{"compound": "PtPdGeSi", "space_group": "No. 31", "method": "DFT-PBEsol", "mean atomic volume [A^3/atom]": 15.4}